First-principles data

| Crystal | Symmetry | Method | Calculated E_g [eV] |
|---|---|---|---|
| Rb2AuCuTe2 | C2/m, #12 | HSE06 hybrid DFT | 2.27 |